DFT results

Q: What does r2SCAN meta-GGA give for indium aluminum gallium selenide (In₂AlGaSe₆) (space group P1) (under uniaxial strain of +1.5% in the [001] direction)?
A: The ΔE vs. the undeformed cell is 0.975 meV per atom and the σ_uniaxial (tensile > 0) is 0.809 GPa.

Task: estimate the SevenNet-l3i5 (machine-learned potential) result for nickel cobalt germanide (NiCo₄Ge₂) (space group R3̄m) (+1.5% (0001) biaxial strain).
Answer: ΔE vs. the undeformed cell 5.825 meV per atom and avg. in-plane stress (+ = tension) 4.954 GPa

Task: estimate the PET-OMat-S (machine-learned potential) result for MnCo₄Ga₃ intermetallic (space group Pmmm) (+0.8% (100) biaxial strain).
Answer: ΔE vs. the undeformed cell 0.843 meV per atom and avg. in-plane stress (+ = tension) 1.385 GPa

Q: What does SOGGA give for CdLaPS (space group R3̄m) (strained +1.8% in shear between [0001] and [11̄00])?
A: The ΔE vs. the undeformed cell is 0.777 meV per atom and the shear stress is 0.583 GPa.

Q: What does MACE-MPA-0 (machine-learned potential) give for cubic perovskite potassium metaniobate (under uniaxial strain of +1% in the [001] direction)?
A: The ΔE vs. the undeformed cell is 1.257 meV per atom and the σ_uniaxial (tensile > 0) is 2.966 GPa.

Task: estimate the BEEF-vdW result for Ga₄In₃P₃Sb₄ (space group R3m) (under uniaxial strain of +1.5% in the [0001] direction).
Answer: ΔE vs. the undeformed cell 1.677 meV per atom and σ_uniaxial (tensile > 0) 1.276 GPa

Task: estimate the DFT (PBEsol) result for Cd₂Cu₄HfS₈Sn (space group Amm2) (under uniaxial strain of -1.6% in the [100] direction).
Answer: ΔE vs. the undeformed cell 1.215 meV per atom and σ_uniaxial (tensile > 0) -1.112 GPa

Task: estimate the SevenNet-0 (machine-learned potential) result for Al₂As₂Ga₃N₃ (space group C2) (+3% (001) biaxial strain).
Answer: ΔE vs. the undeformed cell 8.633 meV per atom and avg. in-plane stress (+ = tension) 2.981 GPa

Task: estimate the r2SCAN meta-GGA result for ZrPtSi (space group Pnma) (+3.6% uniaxial strain along [100], other dimensions held).
Answer: ΔE vs. the undeformed cell 18.62 meV per atom and σ_uniaxial (tensile > 0) 9.614 GPa

Task: estimate the WC result for Hg₂Mg₃STe₄ (space group R3m) (under uniaxial strain of +1% in the [11̄00] direction).
Answer: ΔE vs. the undeformed cell 0.355 meV per atom and σ_uniaxial (tensile > 0) 0.373 GPa

Q: What does HSE06 hybrid DFT give for tantalum monoarsenide (TaAs) (space group I4₁md) (under uniaxial strain of -1% in the [100] direction)?
A: The ΔE vs. the undeformed cell is 1.298 meV per atom and the σ_uniaxial (tensile > 0) is -2.415 GPa.

Q: What does MACE-MPA-0 (machine-learned potential) give for LaOSe₂Te (space group P4/nmm) (+2.25% (001) biaxial strain)?
A: The ΔE vs. the undeformed cell is 10.30 meV per atom and the avg. in-plane stress (+ = tension) is 2.971 GPa.

Q: What does SevenNet-l3i5 (machine-learned potential) give for Cu2Sb-type manganese aluminum germanide (space group P4/nmm) (biaxially strained by -2.25% in the (001) plane, cell otherwise fixed)?
A: The ΔE vs. the undeformed cell is 13.98 meV per atom and the avg. in-plane stress (+ = tension) is -6.859 GPa.

Task: estimate the PET-MAD-S 1.6+D3(BJ) (machine-learned potential) result for sodium tantalum iodide (NaTaI₆) (space group C2/m) (+2% (010) biaxial strain).
Answer: ΔE vs. the undeformed cell 2.922 meV per atom and avg. in-plane stress (+ = tension) 0.583 GPa

Task: estimate the MACE-MPA-0 (machine-learned potential) result for CdGeSe₄Zn (space group I4̄) (-3% (001) biaxial strain).
Answer: ΔE vs. the undeformed cell 9.141 meV per atom and avg. in-plane stress (+ = tension) -1.881 GPa

Task: estimate the r2SCAN meta-GGA result for indium tungsten oxide (In₆WO₁₂) (space group R3̄) (-1.5% (112̄0) biaxial strain).
Answer: ΔE vs. the undeformed cell 4.979 meV per atom and avg. in-plane stress (+ = tension) -4.060 GPa